When a free-standing (001)-oriented anatase TiO₂ film (I41/amd, 6 cation layers thick) (2×2 supercell, 3 NH₃ adsorbed on each surface per 57 Å² cell) is calculated with r2SCAN+rVV10 (remark: not checked against measurements; sensitive to the arrangement of H), the average bond length of NH₂ bonded to 1 cation on the surface with the lower vacuum level is 1.99 angstrom, the ⟨q_Bader⟩ for NH₂ coordinated by 1 cation on the lower-E_vac surface is -0.55 e, the average bond length of NH₃ bonded to 1 cation on the surface with the lower vacuum level is 2.26 angstrom, the ⟨q_Bader⟩ for NH₃ coordinated by 1 cation on the lower-E_vac surface is 0.06 e, the average bond length of 2-fold coordinated O at the surface with the lower vacuum level is 1.90 angstrom and the average Bader charge of O bonded to 2 cations at the surface with the lower vacuum level is -1.12 e.